Calculated properties

Formula & System & Method & Remark & CTL (+1/0) relative to the o-Hf0.5Zr0.5O2 VBM [eV] & Transition level below conduction band of orthorhombic Hf0.5Zr0.5O2 (+1/0) [eV] & ε(+1/0) − E_VBM, a-SiO2 [eV] & (+1/0) charge transition level below the CBM of amorphous SiO2 [eV] & CTL (0/-2) relative to the o-Hf0.5Zr0.5O2 VBM [eV] & Transition level below conduction band of orthorhombic Hf0.5Zr0.5O2 (0/-2) [eV] \\
\hline
an O vacancy near the interface of orthorhombic Hf0.5Zr0.5O2(100) on amorphous SiO2 & 1.8 Å into the orthorhombic Hf0.5Zr0.5O2 from interface 2, at a site bonded to 1 Hf + 2 Zr & HSE06 & one site in one model; this method missed its lab check & 4.03 & 1.54 & 4.46 & 3.02 & 4.96 & 0.60 \\